compound, symmetry, system, functional, remark, result
ZrF₄, "Fdd2, orthorhombic", -, DFT-r2SCAN, -, static ε_r 9.5
In₂MgSe₂Te₂, "P1, triclinic", -, PET-OMat-S (machine-learned potential), without LO-TO splitting, maximum zone-center phonon frequency (no LO-TO splitting) 266 cm⁻¹
ordered Sc₀.₇₅Al₀.₂₅N, "C2/m, monoclinic", ε_biax = +0.75% in the (001) plane, DFT-HSE06, -, calculated energy gap 1.31 eV
ordered Mg₀.₅Hg₀.₅Te, "P-4m2, tetragonal", -, DFT-PBEsol, -, V/N 33.9 Å³/atom
LiTiTe2, P-3m1, -, DFT-PBEsol, without LO-TO splitting, maximum zone-center phonon frequency (no LO-TO splitting) 289 cm⁻¹
Y₄AsBiSb₂, "Cmmm, orthorhombic", ε_biax = -2.4% in the (001) plane, OFR2, -, density of states N(E) averaged over approximately E_F ± 0.2 eV 0.137 states/eV per atom; strain energy per atom 15.25 meV atom⁻¹; avg. in-plane stress (+ = tension) -3.557 GPa
AgRbTe, "P6₃/mmc, hexagonal", -, SCAN, -, electron effective mass 0.08 m0
In₂LiSbTe₂, "I-4m2, tetragonal", -, PET-OMAD-S (machine-learned potential), without LO-TO splitting, maximum zone-center phonon frequency (no LO-TO splitting) 334 cm⁻¹
GaCo₂Ti₃, "P4/mmm, tetragonal", -, MACE-MPA-0 (machine-learned potential), -, K_0 145 GPa
Cs2CaI4, I4/mmm, +0.8% biaxial strain in the (001) plane, DFT-r2SCAN, without LO-TO splitting, maximum zone-center phonon frequency (no LO-TO splitting) 177 cm⁻¹
Rh₃Ca₂As, "R-3m, rhombohedral", -, PET-OMAD-S (machine-learned potential), -, C44 35.03 GPa; polycrystalline Poisson's ratio ν (Hill average) 0.322; longitudinal wave velocity of the polycrystalline aggregate 5.018 km/s; transverse acoustic velocity v_T in polycrystalline form 2.570 km/s; Debye temperature derived from elastic moduli 332.4 K
GeSi₆C₇, "I-4m2, tetragonal", -, DFT-PBEsol, -, V/N 10.5 Å³/atom